ordered Ba1.5Ca0.5Pd (C2/m) was studied in r2SCAN+rVV10, where its elastic stiffness constant C11 equals 21.2 GPa, its elastic stiffness constant C12 equals 14.1 GPa, its elastic stiffness constant C13 equals 10.5 GPa, its elastic stiffness constant C22 equals 31.1 GPa, its elastic stiffness constant C23 equals 10.4 GPa and its elastic stiffness constant C33 equals 23.1 GPa.
Zn2Ir2Ni3 (C2/m) was studied in r2SCAN, where its elastic stiffness constant C44 equals 99.5 GPa, its elastic stiffness constant C55 equals 62.7 GPa, its elastic stiffness constant C66 equals 124 GPa, its elastic stiffness constant C15 equals -40.1 GPa, its elastic stiffness constant C25 equals 0.1 GPa and its elastic stiffness constant C35 equals 32.5 GPa.
Within r2SCAN, ZnMn2N (C2/m) is found to have an elastic stiffness constant C46 of 2.3 GPa.
Bi3GaO6 (P21/c) was studied in r2SCAN, where its elastic stiffness constant C46 equals -5.7 GPa.
Within r2SCAN, RuP3 (P-1) is found to have an elastic stiffness constant C24 of -19.0 GPa, an elastic stiffness constant C25 of -3.7 GPa, an elastic stiffness constant C26 of 47.1 GPa, an elastic stiffness constant C34 of -4.4 GPa, an elastic stiffness constant C35 of 23.8 GPa and an elastic stiffness constant C36 of 2.0 GPa.
Within r2SCAN, TiInCuS3 (P21/m) is found to have an elastic stiffness constant C46 of 7.5 GPa.
LaAg2InF8 (P2/m) was studied in r2SCAN, where its elastic stiffness constant C11 equals 90.0 GPa, its elastic stiffness constant C12 equals 61.8 GPa, its elastic stiffness constant C13 equals 50.9 GPa, its elastic stiffness constant C22 equals 150 GPa, its elastic stiffness constant C23 equals 53.3 GPa and its elastic stiffness constant C33 equals 113 GPa.
Within r2SCAN+rVV10, alpha-CuH4P2O4 is found to have an elastic stiffness constant C44 of 25.8 GPa, an elastic stiffness constant C55 of 10.9 GPa, an elastic stiffness constant C66 of 9.4 GPa, an elastic stiffness constant C15 of 1.7 GPa, an elastic stiffness constant C25 of 5.7 GPa and an elastic stiffness constant C35 of -5.8 GPa.